fluorinated α-Al2O3(0001) with 15.3×10¹⁴ bridging F/cm², after adsorbing 4.4×10¹⁴ HF/cm², in-plane supercell area: 1.37 nm2 | r2SCAN+rVV10 (remark: a rebuilt layer, which a real surface needn't reach) | mean Bader charge on the unmodified surface, lifted Al bonded to 2 added F 2.62 e | final mean Bader charge on lifted surface Al with 2 bonds to added F 2.64 e | mean length of the intact back bonds to F before the modification (lifted surface Al bonded to 2 F of the added atoms) 1.845 Å | mean length of the intact back bonds to F after the modification (lifted surface Al bonded to 2 F of the added atoms) 1.835 Å
initially bare CoSi2(111), ending in a Si-Co-Si trilayer, after adsorbing 8.2 O per nm², 1.10 nm² cell | r2SCAN+rVV10 (remark: a rebuilt layer, which a real surface needn't reach) | pre-modification mean Bader charge of surface Si that becomes bonded to 1 added O 0.41 e | ⟨q_Bader⟩ after modification, surface Si coordinated by 1 added O 1.29 e | pre-modification average Si–Co back-bond distance (bonds that remain unbroken) at surface Si sites that bind 1 added O 2.264 Å | dbb(Si–Co), mean over intact back bonds, after modification, surface Si bonded to 1 added O 2.304 Å
4H-SiC(0001):H (1 ML H on the top Si layer) after substitution of 3.1 H nm⁻² by I, in-plane supercell area: 0.98 nm2 | r2SCAN+rVV10 (remark: on the hexagonally stacked one of this polytype's two terraces) | pre-modification mean Bader charge of surface Si that becomes bonded to 1 added I 2.87 e | ⟨q_Bader⟩ after modification, surface Si coordinated by 1 added I 2.72 e | pre-modification average Si–C back-bond distance (bonds that remain unbroken) at surface Si sites that bind 1 added I 1.879 Å | dbb(Si–C), mean over intact back bonds, after modification, surface Si bonded to 1 added I 1.873 Å
O-adsorbed InP(110) (θ = 2.0 O/nm², initially adsorbate-free surface), in-plane supercell area: 1.47 nm2 | r2SCAN+rVV10 (remark: a rebuilt layer, which a real surface needn't reach) | mean Bader charge on the unmodified surface, lifted P bonded to 2 added O -0.82 e | final mean Bader charge on lifted surface P with 2 bonds to added O 2.16 e
β-Si3N4(0001) with 6.0 OH and 6.0 NH per nm², after adsorbing 4.0 HCl per nm², 1.50 nm² cell | r2SCAN+rVV10 (remark: a rebuilt layer, which a real surface needn't reach; the starting surface has a lower form) | mean Bader charge on the unmodified surface, lifted Si bonded to 2 added Cl 3.25 e | final mean Bader charge on lifted surface Si with 2 bonds to added Cl 3.21 e
I adsorbed on clean Rh(111), coverage 12.1 nm⁻², in-plane supercell area: 0.75 nm2 | r2SCAN+rVV10 (remark: a rebuilt layer, which a real surface needn't reach; r2SCAN+rVV10's magnetism here may be an artefact) | pre-modification mean Bader charge of surface Rh that becomes bonded to 1 added I -0.05 e | ⟨q_Bader⟩ after modification, surface Rh coordinated by 1 added I 0.01 e | initial mean bond distance to back-bonded Rh neighbours, intact bonds, for surface Rh that takes up 1 added I 2.668 Å | post-modification average Rh–Rh back-bond distance (unbroken bonds) at surface Rh sites with 1 added I 2.667 Å
fluorinated anatase TiO2(001) carrying 4.7 atop F per square nanometre, after uptake of 6.2 HF per square nanometre, in-plane supercell area: 1.28 nm2 | r2SCAN+rVV10 (remark: a rebuilt layer, which a real surface needn't reach) | mean Bader charge on the unmodified surface, lifted O bonded to 2 added H -1.08 e | final mean Bader charge on lifted surface O with 2 bonds to added H -1.20 e
Cl adsorbed on clean Pd(111), coverage 3.8 nm⁻², in-plane supercell area: 0.79 nm2 | r2SCAN+rVV10 (remark: its electronic state is in doubt; r2SCAN+rVV10's magnetism here may be an artefact) | pre-modification mean Bader charge of surface Pd that becomes bonded to 1 added Cl -0.04 e | ⟨q_Bader⟩ after modification, surface Pd coordinated by 1 added Cl 0.11 e | initial mean bond distance to back-bonded Pd neighbours, intact bonds, for surface Pd that takes up 1 added Cl 2.754 Å | post-modification average Pd–Pd back-bond distance (unbroken bonds) at surface Pd sites with 1 added Cl 2.753 Å
(0001) face of hexagonal La2O3, initially bare, after each of 5.8 O per nm² is replaced by 2 Cl, in-plane supercell area: 1.20 nm2 | r2SCAN+rVV10 (remark: a rebuilt layer, which a real surface needn't reach) | mean Bader charge on the unmodified surface, lifted La bonded to 4 added Cl 2.09 e | final mean Bader charge on lifted surface La with 4 bonds to added Cl 2.10 e | average length of the intact La–O back bonds before surface modification (lifted surface La bonded to 4 added Cl) 2.561 Å | average length of the intact La–O back bonds after surface modification (lifted surface La bonded to 4 added Cl) 2.287 Å
restructured bare (001) surface of monoclinic ZrO2 following uptake of 2.8 HF per nm², in-plane supercell area: 1.07 nm2 | r2SCAN+rVV10 (remark: a rebuilt layer, which a real surface needn't reach) | pre-modification mean Bader charge of surface O that becomes bonded to 1 added H -1.26 e | ⟨q_Bader⟩ after modification, surface O coordinated by 1 added H -1.30 e | pre-modification average O–Zr back-bond distance (bonds that remain unbroken) at surface O sites that bind 1 added H 1.978 Å | dbb(O–Zr), mean over intact back bonds, after modification, surface O bonded to 1 added H 2.192 Å
fluorinated wurtzite-type ZnO(10-10) (restructured, F-bearing) after a surface HF uptake of 1.5 molecules/nm², in-plane supercell area: 1.34 nm2 | r2SCAN+rVV10 (remark: a rebuilt layer, which a real surface needn't reach) | mean Bader charge on the unmodified surface, lifted O bonded to 2 added H -1.28 e | final mean Bader charge on lifted surface O with 2 bonds to added H -1.25 e | average length of the intact O–Zn back bonds before surface modification (lifted surface O bonded to 2 added H) 1.995 Å | average length of the intact O–Zn back bonds after surface modification (lifted surface O bonded to 2 added H) 2.210 Å
initially bare Nb(110), after adsorbing 4.3 H per nm², 0.92 nm² cell | r2SCAN+rVV10 | pre-modification mean Bader charge of surface Nb that becomes bonded to 1 added H -0.10 e | ⟨q_Bader⟩ after modification, surface Nb coordinated by 1 added H 0.11 e | initial mean bond distance to back-bonded Nb neighbours, intact bonds, for surface Nb that takes up 1 added H 2.827 Å | post-modification average Nb–Nb back-bond distance (unbroken bonds) at surface Nb sites with 1 added H 2.834 Å
initially bare (110)-oriented rutile GeO2 after a surface uptake of 8.4 × 10¹⁴ HF/cm², in-plane supercell area: 1.07 nm2 | r2SCAN+rVV10 (remark: sensitive to the slab's thickness) | pre-modification mean Bader charge of surface Ge that becomes bonded to 1 added F 2.53 e | ⟨q_Bader⟩ after modification, surface Ge coordinated by 1 added F 2.64 e | pre-modification average Ge–O back-bond distance (bonds that remain unbroken) at surface Ge sites that bind 1 added F 1.852 Å | dbb(Ge–O), mean over intact back bonds, after modification, surface Ge bonded to 1 added F 1.894 Å